Q: What does PBEsol give for Cd5HgSTe5 (space group Cm)?
A: The length of lattice vector a is 16.73 Å, the b-axis lattice constant is 4.516 Å, the c lattice constant is 10.74 Å, the calculated density is 6.090 g cm⁻³, the mean NN distance is 2.719 Å and the β (conventional cell) is 105.6 deg.